LAK + Landauer transport gives Ti substituting for Al at the Σ7 (321)[-111] symmetric tilt grain boundary in CsCl-type RuAl (3.0 solute atoms per nm²) (remark: the same calculation in r2SCAN missed its lab check on pure metals' clean boundaries; the solute hardly binds there; the solute's site lies off the boundary plane; may not be converged) a segregation-induced change in GB specific resistance of 0.42 fΩ m², a RA product of 1.60 fΩ m², an average electron reflection coefficient of 68.5 % and a Landauer conductance per unit area of 0.4290 ×10¹⁵ S/m². PBEsol + Landauer transport gives W-for-Ni substitution at the (011) twin boundary of MnP-structure NiSi (solute concentration per unit boundary area: 1.51 nm⁻²) (remark: the same calculation in r2SCAN missed its lab check on pure metals' clean boundaries; may not be converged) a segregation-induced change in GB specific resistance of 0.13 fΩ m², a RA product of 1.91 fΩ m², an average electron reflection coefficient of 52.2 % and a Landauer conductance per unit area of 0.2727 ×10¹⁵ S/m². r²SCAN + Landauer transport predicts that Ru at the Σ19 (331)[1$\bar{1}$0] symmetric tilt grain boundary in fcc Cu (substitutional at Cu site, 0.9 solute atoms/nm²) (remark: this method missed its lab check on pure metals' clean boundaries; may not be converged) has a segregation-induced change in GB specific resistance of 0.129 fΩ m², a RA product of 0.383 fΩ m², an average electron reflection coefficient of 30.7 % and a Landauer conductance per unit area of 0.8014 ×10¹⁵ S/m². PBEsol with spin–orbit coupling + Landauer transport gives Mg at the Σ3 (112)[1$\bar{1}$0] symmetric tilt grain boundary (coherent twin) in bcc W (substitutional at W site, 2.71 solute atoms/nm²) (remark: the same calculation in r2SCAN missed its lab check on pure metals' clean boundaries; the functionals differ widely on the added resistance; may not be converged) a segregation-induced change in GB specific resistance of 0.37 fΩ m², a RA product of 1.56 fΩ m², an average electron reflection coefficient of 54.9 % and a Landauer conductance per unit area of 0.3523 ×10¹⁵ S/m². PBEsol + Landauer transport gives the Co-doped Σ5 (001) twist grain boundary of fcc Ir (substitutional at Ir site, 2.71 solute atoms/nm²) (remark: the same calculation in r2SCAN missed its lab check on pure metals' clean boundaries; the functionals differ widely on the added resistance; what a magnetic solute adds depends strongly on the functional; the functionals differ on the solute's moment; may not be converged) a segregation-induced change in GB specific resistance of 0.050 fΩ m², a RA product of 0.650 fΩ m², an average electron reflection coefficient of 57.0 % and a Landauer conductance per unit area of 0.8766 ×10¹⁵ S/m². PBEsol + Landauer transport predicts that interstitial B at the Σ11 (113)[1-10] symmetric tilt grain boundary in fluorite CoSi2 (solute concentration per unit boundary area: 1.07 nm⁻²) (remark: the same calculation in r2SCAN missed its lab check on pure metals' clean boundaries; the solute hardly binds there; the solute's site lies off the boundary plane; may not be converged) has a segregation-induced change in GB specific resistance of 0.41 fΩ m². LAK + Landauer transport predicts that Ti at the Σ3 (112)[1-10] symmetric tilt grain boundary in fcc Rh (substituting for Rh, 1.41 solute atoms per nm²) (remark: the same calculation in r2SCAN missed its lab check on pure metals' clean boundaries; may not be converged) has a segregation-induced change in GB specific resistance of 0.044 fΩ m², a RA product of 0.391 fΩ m², an average electron reflection coefficient of 47.8 % and a Landauer conductance per unit area of 1.220 ×10¹⁵ S/m². LDA + Landauer transport predicts that substitutional Mn on the Al site at the Σ7(321)[$\bar{1}$11] symmetric tilt grain boundary in CsCl-type NiAl (solute concentration per unit boundary area: 3.26 nm⁻²) (remark: the same calculation in r2SCAN missed its lab check on pure metals' clean boundaries; the functionals differ widely on the added resistance; what a magnetic solute adds depends strongly on the functional; may not be converged) has a segregation-induced change in GB specific resistance of 0.085 fΩ m², a RA product of 0.778 fΩ m², an average electron reflection coefficient of 45.0 % and a Landauer conductance per unit area of 0.5778 ×10¹⁵ S/m². LAK + Landauer transport gives Co on the Si sublattice at the (113) twin in C54 TiSi$_2$ (2.79 solute atoms per nm², axes named a < b < c) (remark: the same calculation in r2SCAN missed its lab check on pure metals' clean boundaries; the solute changed the boundary's structure; may not be converged) a segregation-induced change in GB specific resistance of 0.010 fΩ m², a RA product of 1.67 fΩ m², an average electron reflection coefficient of 50.2 % and a Landauer conductance per unit area of 0.3009 ×10¹⁵ S/m². r²SCAN + Landauer transport gives the Si-doped (21$\bar{3}$1) twin boundary in hcp Ru (substitutional at Ru site, 3.21 solute atoms/nm²) (remark: this method missed its lab check on pure metals' clean boundaries; the solute changed the boundary's structure; may not be converged) a segregation-induced change in GB specific resistance of 0.217 fΩ m², a RA product of 0.984 fΩ m², an average electron reflection coefficient of 59.8 % and a Landauer conductance per unit area of 0.6082 ×10¹⁵ S/m². LDA + Landauer transport gives Mn at the Σ9 (221)[1-10] symmetric tilt grain boundary in bcc Mo (substituting for Mo, 3.36 solute atoms per nm²) (remark: the same calculation in r2SCAN missed its lab check on pure metals' clean boundaries; the functionals differ widely on the added resistance; what a magnetic solute adds depends strongly on the functional; the functionals differ on the solute's moment; may not be converged; its magnetic state is unsure) a segregation-induced change in GB specific resistance of -0.085 fΩ m², a RA product of 0.746 fΩ m², an average electron reflection coefficient of 48.3 % and a Landauer conductance per unit area of 0.6478 ×10¹⁵ S/m². PBEsol + Landauer transport gives Ni substituting for Al at the (112)[1-10] symmetric tilt grain boundary in θ-CuAl2 (1.21 solute atoms per nm²) (remark: the same calculation in r2SCAN missed its lab check on pure metals' clean boundaries; may include another fault beside the boundary; a lower structure may exist; may not be converged) a segregation-induced change in GB specific resistance of 0.091 fΩ m², a RA product of 0.606 fΩ m², an average electron reflection coefficient of 38.4 % and a Landauer conductance per unit area of 0.6331 ×10¹⁵ S/m². r²SCAN + Landauer transport gives Ni solute at the fcc Al Σ3 (111)[1$\bar{1}$0] STGB (coherent twin) (substitutional at Al site, 1.21 solute atoms/nm²) (remark: this method missed its lab check on pure metals' clean boundaries; the solute hardly binds there; the solute's site lies off the boundary plane; may not be converged) a segregation-induced change in GB specific resistance of 0.007 fΩ m², a RA product of 0.143 fΩ m², an average electron reflection coefficient of 16.6 % and a Landauer conductance per unit area of 1.166 ×10¹⁵ S/m². PBEsol + Landauer transport predicts that W substituting for Sc at the Σ11 (113)[1$\bar{1}$0] symmetric tilt grain boundary of L1₂ Al$_3$Sc (solute concentration per unit boundary area: 1.81 nm⁻²) (remark: the same calculation in r2SCAN missed its lab check on pure metals' clean boundaries; may not be converged) has a segregation-induced change in GB specific resistance of -0.15 fΩ m², a RA product of 1.56 fΩ m², an average electron reflection coefficient of 47.3 % and a Landauer conductance per unit area of 0.3031 ×10¹⁵ S/m².